Computed values

| formula | case | method | remark | result |
|---|---|---|---|---|
| a free-standing (100) film of 6 cation layers cut from polar orthorhombic (Pca21) Hf0.5Zr0.5O2 | polar axis c, Hf and Zr in alternate planes, 1×2 cell, bare, doped with 2 Sm for Hf and 1 O vacancy per 51 Å² cell, dopants in the middle layers | one-shot HSE06 on r2SCAN+rVV10 orbitals and geometries | not checked against measurements; the doped film is only metastable; the k-mesh can miss a band edge; 4f levels left out | ionisation energy (face with the higher vacuum level before doping) 8.15 eV; ionisation energy (face with the lower vacuum level before doping) 8.42 eV; electron affinity (face with the higher vacuum level before doping) 3.07 eV; electron affinity (face with the lower vacuum level before doping) 3.33 eV; calculated band gap (counting any surface states) 5.1 eV |
| Pbcn Hf0.5Zr0.5O2 (100) slab in vacuum (6 cation layers) | indexing basis (a, b, c) = (4.9, 5.7, 5.2) Å, interleaved Hf and Zr planes, ε∥ = -3% (biaxial), both faces bare | r2SCAN+rVV10 | not checked against measurements; it may have no barrier to the lower form; only metastable; the k-mesh can miss a band edge | ionisation energy (face with the higher vacuum level) 7.18 eV; ionisation energy (face with the lower vacuum level) 6.92 eV; electron affinity (face with the higher vacuum level) 3.50 eV; electron affinity (face with the lower vacuum level) 3.24 eV |